Simulation summary

1. Br8CsPb2V [#2]: r²SCAN+U+rVV10 total magnetic moment per atom 0.00 μB per atom